Simulation summary

- SrMgPt2Sn (I-4m2, tetragonal), neutral v_Pt center, 25-atom supercell: optPBE-vdW density of states within about 0.4 eV of the Fermi level 0.496 states/eV per atom
- ScFe4Ga4Al4 (I4/mmm, tetragonal), neutral v_Fe center, 26-atom supercell: HSE06 density of states within about 0.4 eV of the Fermi level 0.301 states/eV per atom, spin polarisation near the Fermi level -26.01 %, net spin moment of the cell 15.84 μB, largest spin moment on one atom 2.626 μB
- hexagonal WC, Mg_W center, 2.78% Mg-doped: LDA density of states within about 0.4 eV of the Fermi level 0.232 states/eV per atom
- alpha-Sn (Fd-3m, cubic), Te_Sn center, 1/32 substitution: r2SCAN+rVV10 (remark: doubtful) density of states within about 0.4 eV of the Fermi level 0.231 states/eV per atom
- Hf5Ge3N (P63/mcm): optB88-vdW density of states within about 0.4 eV of the Fermi level 0.396 states/eV per atom
- Ti2InN (R-3m, rhombohedral), Ga_In center, 1/7 substitution: r2SCAN+SOC density of states within about 0.4 eV of the Fermi level 0.528 states/eV per atom
- rock-salt ScS (Fm-3m), La substituting for Sc, 1 in 16: r²SCAN density of states within about 0.4 eV of the Fermi level 0.554 states/eV per atom
- CaPdIn (P31m, trigonal), Pt_Pd center (next to 3 Ca and 6 In), 1/9 substitution: HSE06 density of states within about 0.4 eV of the Fermi level 0.403 states/eV per atom
- AgCrSnSe4 (Imma, orthorhombic): r²SCAN density of states within about 0.4 eV of the Fermi level 0.187 states/eV per atom, spin polarisation near the Fermi level 21.17 %, largest spin moment on one atom 3.122 μB
- Y5ScSb6 (C2/m, monoclinic), Te_Sb center (site 2 of 2), 1/18 substitution: PBEsol density of states within about 0.4 eV of the Fermi level 0.190 states/eV per atom
- NiPdAuZn (Pmmm, orthorhombic): HSE06 (remark: doubtful: the cell isn't fully relaxed) density of states within about 0.4 eV of the Fermi level 0.197 states/eV per atom, spin polarisation near the Fermi level -7.38 %, shear modulus (Hill average) 56.72 GPa, Young's modulus (Hill average) 150.1 GPa, largest spin moment on one atom 0.989 μB, energy of mixing from Ni2AuZn and Pd2AuZn in the P4/mmm structure -135.3 meV/atom
- Co25Pb2 (R-3m, rhombohedral), far configuration: TM density of states within about 0.4 eV of the Fermi level 1.072 states/eV per atom, spin polarisation near the Fermi level -69.70 %, largest spin moment on one atom 1.761 μB
- Mg5Y3 (Cmmm, orthorhombic), neutral v_Mg center (site 2 of 3), 32-atom supercell: BEEF-vdW density of states within about 0.4 eV of the Fermi level 0.913 states/eV per atom
- L12 NbRh3, Ta_Rh center, 8.33% Ta-doped: PBEsol density of states within about 0.4 eV of the Fermi level 0.659 states/eV per atom
- La3Ni8Sn (Cm, monoclinic): PBEsol density of states within about 0.4 eV of the Fermi level 0.744 states/eV per atom
- TiCo2Al3 (P4/mmm, tetragonal), Pb_Al center (8-fold site), 1/12 substitution: PBEsol density of states within about 0.4 eV of the Fermi level 0.687 states/eV per atom
- Hf5S2Se6Te2 (P3m1, trigonal), P_Te center (site 1 of 2), 1/6 substitution: HSE06+D3(BJ) density of states within about 0.4 eV of the Fermi level 0.077 states/eV per atom
- Sc2TiRh5B2 (P4/mbm), Hf substituting for Sc, 1 in 8: PBEsol density of states within about 0.4 eV of the Fermi level 0.326 states/eV per atom
- Cr3Si (Pm-3n, cubic), Nb_Si center, 1/8 substitution: MS1 density of states within about 0.4 eV of the Fermi level 0.697 states/eV per atom
- Rh2Pt (P-3m1, trigonal), Al_Pt center, 1/9 substitution: HSE06 density of states within about 0.4 eV of the Fermi level 0.899 states/eV per atom
- K8Na3Tl13 (R-3m, rhombohedral), neutral v_K center (12-fold site), 24-atom supercell: r2SCAN+SOC density of states within about 0.4 eV of the Fermi level 0.368 states/eV per atom
- Ti2MoSi2 (P4/mbm, tetragonal), neutral Ti_Mo center, 40-atom supercell: LDA density of states within about 0.4 eV of the Fermi level 0.513 states/eV per atom
- V3P (Pm-3n, cubic), Cl_P center, 1/8 substitution: r²SCAN density of states within about 0.4 eV of the Fermi level 0.545 states/eV per atom
- CaLaBi6 (P4/mmm, tetragonal), Si_Bi center (next to 8 Bi and 4 Ca), 1/24 substitution: r2SCAN+SOC density of states within about 0.4 eV of the Fermi level 0.583 states/eV per atom